DFT results

Ag4Ga5Al in P4/mmm by r2SCAN meta-GGA -> ρ 7.909 g/cc, mean nearest-neighbour distance 2.855 Å, lattice parameter a 2.855 Å, c 20.79 Å, average of the 12 shortest interatomic distances from the Ga site 2.884 Å